DFT results

With DFT-PBEsol, we obtain for TaVC (space group P3m1) a calculated energy band gap of 0.0 eV.

With DFT (LDA), we obtain for the (110) facet of TiTa2C3 (space group I4/mmm, No. 139) (8.8-Å-thick slab) a calculated energy band gap of 0.0 eV.

Calculations on Ti3Zn2O8 (space group R-3m, No. 166) with DFT (LDA) yield a calculated energy band gap of 1.8 eV.

With DFT-PBEsol, we obtain for the (100) facet of Sn2PbBaO6 (space group I-42m, No. 121) (5.8-Å-thick slab) a calculated energy band gap of 1.9 eV.

Calculations on CdNaSb (space group Pnma, No. 62) with DFT-r2SCAN yield a calculated energy band gap of 0.4 eV.

Calculations on Nb2O5 (space group Pmmn, No. 59) with DFT-HSE06 yield a calculated energy band gap of 3.6 eV. When Nb2O5 (phase not stated) is measured, the band gap is 3.4 eV (approximate).

Calculations on the (100) facet of CoFeAs2 (space group Pmn2_1, No. 31) (6.8-Å-thick slab) with DFT-PBE (remark: doubtful) yield a calculated energy band gap of 0.0 eV.

Calculations on Cd4SSe3 (space group Cm) with DFT-HSE06 yield a calculated energy band gap of 1.7 eV.

With mBJ, we obtain for Hg3Zn3TeSe5 (space group P31m) a calculated energy band gap of 1.0 eV.

Calculations on MnKCsH6 (space group F-43m, No. 216) with AM05 yield a calculated energy band gap of 2.2 eV.

Calculations on ordered ScAl1.5Ga0.5 (space group R-3m, No. 166) with DFT (LDA) yield a calculated energy band gap of 0.0 eV.

With PBE0@PBE, we obtain for the (010) facet of LaSbO4 (space group Pbcn, No. 60) (12.9-Å-thick slab) a calculated energy band gap of 5.2 eV.

With PBE0@PBE, we obtain for Al6AsP2Sb3 (space group Cm, No. 8) a calculated energy band gap of 1.8 eV.

Calculations on the (010) facet of ordered Sn0.5Si0.5O2 (space group Cmmm, No. 65) (6.4-Å-thick slab) with HSE06@PBE yield a calculated energy band gap of 3.3 eV.

With BLYP, we obtain for ordered Sn0.25Ge0.5Si0.25O2 (space group Pm, No. 6) a calculated energy band gap of 1.9 eV.

With optB86b-vdW, we obtain for a freestanding sheet of WNbS2Se2 (space group Cm, No. 8) (2-layer stack) a calculated energy band gap of 0.0 eV.

Calculations on Ga6P2As3Sb (space group Cm, No. 8) with DFT-r2SCAN yield a calculated energy band gap of 0.6 eV.

Calculations on the (010) surface of RuNiGe2 (space group Pmn21) (5.6 Å film) with DFT-r2SCAN yield a calculated energy band gap of 0.0 eV.

With HSE06@PBE, we obtain for ordered Cs0.5K0.5MgF3 (space group Fm-3m, No. 225) a calculated energy band gap of 8.8 eV.

With PBEsol+D3(BJ), we obtain for the (100) facet of Cd3SSeTe (space group Imm2, No. 44) (6.6-Å-thick slab) a calculated energy band gap of 1.2 eV.

Calculations on a freestanding sheet of Zr3TeS5 with DFT-PBEsol yield a calculated energy band gap of 0.6 eV.

Calculations on the (100) facet of AgThPO (space group P4/nmm, No. 129) (9.9-Å-thick slab) with optB86b-vdW yield a calculated energy band gap of 0.0 eV.

With rev-vdW-DF2, we obtain for ordered SnSb2S1.5Te2.5 (space group Pm, No. 6) a calculated energy band gap of 0.0 eV.

With DFT-PBEsol, we obtain for a slab cut parallel to the (111) plane of Na2S (thickness ~11 Å, Ag replacing the outermost Na atoms) a calculated energy band gap of 0.7 eV.